Compound	Space group	System	Functional	Remark	E_surf [J m⁻²]
(101̄0)-oriented TiHf₂C₃ surface	P3̄m1, No. 164	5.5 Å slab	LDA	doubtful: it includes the strain energy of another functional's geometry	4.13
(001)-oriented scheelite hafnium germanate surface	-	10.6 Å slab	r2SCAN	doubtful: it includes the strain energy of another functional's geometry	1.24
Ti2WSi6	C2/m	(001) surface, 9.1 Å film	PET-MAD-S 1.6 (machine-learned potential)	-	1.88
(112̄0)-oriented ZnMgO₂ surface	P3m1, No. 156	9.8 Å slab	LDA	doubtful: it includes the strain energy of another functional's geometry	1.42
(112̄0)-oriented calcium nitride bromide surface	R3̄m, No. 166	7.3 Å slab	PBEsol	-	0.85
ZnZrO3	R3c	(11-20) surface, 5.3 Å film	MACE-MPA-0+D3(BJ) (machine-learned potential)	-	1.40
(010)-oriented TiGeO₄ surface	Cmmm, No. 65	6.4 Å slab	PBE	doubtful: it includes the strain energy of another functional's geometry	0.55
(001)-oriented Zr₂HfN₃ surface	Immm, No. 71	4.9 Å slab	SevenNet-l3i5 (machine-learned potential)	-	2.31